Computed values

- C9H6N2O (P-1): r2SCAN+rVV10 electron effective mass at 8° from the a axis 12 m_e, electron effective mass at 8° from the normal to the ac plane 35 m_e
- Ti4GeC2Sb (P-6m2): DFT-r2SCAN avg. Bader vol. (Ti) 9.5 Å³, avg. Bader vol. (Ge) 22.3 Å³, avg. Bader vol. (C) 13.7 Å³, avg. Bader vol. (Sb) 25.2 Å³